Calculated properties

- free-standing (101) slab of polar orthorhombic (Pca21) ZrO₂ with 3 cation layers, polar axis [001], no adsorbates, faces labeled by the initial (as-cut) polarization direction: one-shot HSE06 on r²SCAN+rVV10 orbitals and geometries (remark: not checked against measurements) energy of the parent bulk crystal relative to the bulk monoclinic (P21/c) phase 62.4 meV per cation
- a-Ta₂O₅ with a surface OH coverage of 4.7 per nm², reaction HfCpCl3 → Hf(C5H5)Cl2* + Cl* (HfCpCl3 = trichloro(cyclopentadienyl)hafnium), 1.27 nm² surface unit cell: r²SCAN+rVV10 (remark: this method missed its lab check on barriers; includes a surface proton's move; one patch of a glass that a learned potential made; the saddle may be that of another motion; the slab has a lower form) energy barrier with respect to the adsorbed state 1.00 eV
- gas-phase dissociation Hf(OMe)4(OH2)⁻ → Hf(OMe)4⁻ + H2O: ωB97M-V//ωB97X-D3(BJ) (remark: not checked against measurements; more diffuse functions might bind the anion more; the ion is at best metastable) 0 K dissociation energy 1.03 eV
- free pair of neutral hydrogen and chromium atoms, positive sign corresponds to δ+ on Cr, lowest electronic state obtained: scalar-relativistic r²SCAN net electric dipole at a pair distance of 1.2 Å 1.79 D, net electric dipole at a pair distance of 1.3 Å 1.99 D
- intermediate of the gas-phase abstraction MoO2I2 + CH3 → MoO2I + CH3I, doublet, with both the old and the new bonds: ωB97M-V//ωB97X-D3(BJ) (remark: not checked against measurements) ΔH(298 K) relative to separated reactants -57.5 kJ/mol
- gas-phase reaction Ge(acnac)2 → Ge(acnac) + acnac, acnac: 4-methylamino-3-penten-2-onato: a collision-limit estimate on PBE0-D3(BJ) (remark: not checked against measurements) maximum possible log10 k∞ at 200 °C, k∞ in s⁻¹ -10.2, maximum possible log10 k∞ at 300 °C, k∞ in s⁻¹ -4.7, maximum possible log10 k∞ at 400 °C, k∞ in s⁻¹ -0.9
- NiAl in Pm3̄m, Na diffusing by the vacancy mechanism, substitutional on the Al site, paired with V_Al: PBEsol on r²SCAN geometries (remark: not checked against measurements) Eb(solute–vacancy), with Eb > 0 for attraction 0.25 eV
- hexagonal La2O3 in P-3m1, Mn on La's site, in its lowest form at each charge: DD-r²SCAN (remark: not checked against measurements) ε(0/-) − Ev 2.60 eV, linear pressure coefficient of ε(0/-1) − E_VBM 17 meV/GPa, pressure derivative of the (0/-1) level depth below the conduction-band minimum -14 meV/GPa
- MgO in Fm3̄m, pure shear stress on the (111) plane in the [112̄] direction: r²SCAN strain along the plane normal under 1.4% shear 0.0 %, strain along the plane normal under 3.5% shear 0.1 %, strain along the plane normal under 7% shear 0.4 %, strain along the plane normal under 10.5% shear 1.0 %, strain along the plane normal under 14% shear 1.7 %, strain along the plane normal under 17.5% shear 2.5 %
- amorphous In-Ga oxide (In:Ga = 3:1), O atom (bonded to 3 In at 2.07 to 2.26 Å), defect-free, quenched sample 2: r²SCAN (remark: such values missed their lab check; a learned potential made the glass) electric quadrupole coupling constant C_Q of the O-17 nucleus 2.47 MHz, quadrupolar asymmetry parameter ηQ 0.31
- 4H-SiC, complex formed by a C vacancy and an O-for-C substitution, 4H polytype, charge -1, spin 1/2, on the hexagonal site of C and the quasi-cubic site of C, about Cs symmetry, nucleus: Si with 3 C at 1.89 to 1.94 Å and 1 Si at 2.30 Å, 2.3 Å from the atom with the most spin: HSE (remark: the isotropic part lacks core polarization) ²⁹Si principal hyperfine coupling constant (smallest in magnitude) 21.8 MHz, ²⁹Si hyperfine parameter A2 (principal values ordered by magnitude) 24.6 MHz, ²⁹Si principal hyperfine coupling constant of largest magnitude 28.4 MHz
- SiCl₄ on clean diamond(100) with an (2×1) reconstruction of unbuckled dimers, coverage 0.99 × 10¹⁴ cm⁻², molecular state: r²SCAN+rVV10 (remark: a lower magnetic state wasn't used; at best metastable, as a reacted form is lower in r2SCAN+rVV10) Bader charge on the adsorbate (net, positive for electron loss) -0.01 e, vacuum energy level shift on adsorption -0.14 eV